| formula | case | functional | remark | result |
|---|---|---|---|---|
| *SiHI3 → *SiHI2 + *I on the Co/Si-terminated CoSi2(110) facet | - | optB88-vdW//rev-vdW-DF2 | not checked against measurements | reaction energy with each species adsorbed separately -1.23 eV |
| otherwise H-passivated Ge(111) surface | reaction Cl* + H* → HCl(g) (recombinative desorption) at two neighbouring top atoms (Ge-Cl and Sn-H), cell cross-section 1.25 nm² parallel to the surface | HSE06-D3(BJ)//r²SCAN+rVV10 | not checked against measurements | reaction energy to the separated products 2.01 eV |
| GeS2 in non-crystalline form | reaction Ge-S + HCl → Ge-Cl + H-S of one molecule with one Ge-S bond, one scissile bond of 2.15 Å selected for a low-lying transition state, with 3 S around the target Ge and 2 Ge around the leaving S, whose other bond is at 105° to it | rev-vdW-DF2 on r²SCAN+rVV10 geometries | the same calculation in r2SCAN+rVV10 missed its lab check on reaction energies; a learned potential made the glass; other bonds change too; the molecule splits at another bond first; includes a settling of the glass itself | energy change on reaction, starting from the free gas and the gas-free glass (negative when favoured) -1.08 eV |
| reaction Ru(acac)2(CO)2* + H* → Ru(acac)(CO)2* + Hacac* on Al-terminated RuAl(100) | Hacac: acetylacetone (enol), acac: acetylacetonate | optB88-vdW//rev-vdW-DF2 | this method puts whole depositions too far uphill | reaction energy with each species adsorbed separately -1.32 eV |